When randomly distributed Cu_Hf substitutional defects in HfN in Fm-3m (Hf-site fraction 6%, overall site fraction 2.9/100) is calculated with PBEsol, the DOS at EF is 0.28 states/(eV atom).
We ran r2SCAN on a free-standing (111) slab, 0.64 nm thick, of TaN in Fm-3m (5 atomic layers, symmetric Ta termination) and found that its DOS at EF is 0.383 states/(eV atom).
We ran r²SCAN on PBEsol geometries on randomly distributed Mo_Rh substitutional defects in Rh in Fm-3m (5.8 defects per 100 lattice sites) and found that its DOS at EF is 1.1 states/(eV atom).
We ran LDA on PBEsol geometries on randomly placed interstitial O atoms in Mo3Si in Pm-3n (12.0 per 100 lattice sites) (remark: the interstitials may not be on their most stable site) and found that its DOS at EF is 0.53 states/(eV atom).
When Mo36Si54C10 as a non-crystalline solid (prepared by the melt-quenching technique) is calculated with PBEsol (remark: some light atoms bonded to each other; a learned potential made the glass), the density of states at the Fermi energy N(EF) is 0.44 states/(eV atom).
We ran PBEsol on randomly distributed Sn_Al substitutional defects in Al in Fm-3m (5.8 defects per 100 lattice sites) and found that its DOS at EF is 0.42 states/(eV atom).
When a free-standing [001] nanowire (d = 0.48 nm) of W2N in I4_1/amd (modeled as a periodic W8N4 cell of 12 atoms) is calculated with RPBE on rescaled r²SCAN geometries (remark: functionals differ widely on its moments), the N(EF) (with broadening, EF within the gap) is 0.751 states/(eV atom).
When randomly distributed Pt_Ti substitutional defects in TiSi2 in Fddd (Ti-site fraction 9%, overall site fraction 2.9/100) is calculated with r²SCAN on PBEsol geometries, the DOS at EF is 0.31 states/(eV atom).
We ran PBEsol on Ta60Ti15N25 as a non-crystalline solid (prepared by the melt-quenching technique) (remark: a learned potential made the glass) and found that its density of states at the Fermi energy N(EF) is 0.60 states/(eV atom).
We ran PBEsol on randomly placed Sn atoms on Si sites in NiSi in Pnma (3.1 per 100 lattice sites, or 6% of the Si sites) and found that its DOS at EF is 0.27 states/(eV atom).
When randomly distributed Cl_Cu substitutional defects in Cu in Fm-3m (12.0 defects per 100 lattice sites) is calculated with LDA on PBEsol geometries (remark: the lattice partly rebuilt itself on relaxing; a cell changed shape, which a film might not allow), the DOS at EF is 0.26 states/(eV atom).
When amorphous Cr3Si (melt-quenched, begun with parallel moments) is calculated with PBEsol (remark: from only one cell; a learned potential made the glass), the density of states at the Fermi energy N(EF) is 0.94 states/(eV atom) and the energy above the Pm-3n crystal is 0.364 eV/atom.
We ran r2SCAN on a free-standing (111) slab, 1.07 nm thick, of ScAl in Pm-3m (11 atomic layers, symmetric Al termination) and found that its DOS at EF is 0.558 states/(eV atom).
When a free-standing (111) slab, 0.71 nm thick, of Au in Fm-3m (3 layers of atoms, upper face decorated with ordered oxygen adatoms at an areal density of 6.8 nm⁻²) is calculated with r2SCAN (remark: partly reconstructed from the ideal cut; the adsorbed layer is unstable against desorbing as molecules), the electronic density of states D(EF) per atom of the conducting material is 0.301 states/(eV atom).
We ran r²SCAN on PBEsol geometries on randomly distributed Br_Ir substitutional defects in Ir in Fm-3m (2.9 defects per 100 lattice sites) and found that its DOS at EF is 0.87 states/(eV atom).
When a free-standing 0.82 nm diameter [0001] nanowire of Al3Ir in P63/mmc (27 atoms per repeat, as Al20Ir7) is calculated with PBEsol + non-self-consistent spin-orbit coupling on rescaled r²SCAN geometries (remark: partly reconstructed from the ideal cut), the DOS at EF is 0.290 states/(eV atom).